Calculated properties

GeO2 on (111)-oriented Ge, model's 26 Ge atoms bonded to four O in the amorphous GeO2 in a stack by PBEsol on HSE06 geometries (remark: atoms' shifts narrowly missed their lab check; one small model of the interface; includes this model's interface dipole) → average initial-state Ge 2p core-level shift relative to the mean binding energy inside the germanium 0.14 eV, minimum initial-state Ge 2p core-level shift relative to the mean line inside the Ge -0.13 eV, highest Ge 2p binding energy shift in the initial-state approximation, referenced to the average inside the germanium 0.40 eV
SiO2 on the (001) surface of relaxed Si0.75Ge0.25, model's 18 Ge atoms bonded to three Si and one Ge in the Si0.75Ge0.25 in a stack by PBEsol on HSE06 geometries (remark: atoms' shifts narrowly missed their lab check; one small model of the interface; the alloy is an ordered stand-in) → average initial-state Ge 2p core-level shift relative to the mean binding energy inside the Si0.75Ge0.25 -0.01 eV, minimum initial-state Ge 2p core-level shift relative to the mean line inside the Si0.75Ge0.25 -0.10 eV, maximum initial-state Ge 2p binding energy shift relative to the average line inside the Si0.75Ge0.25 0.07 eV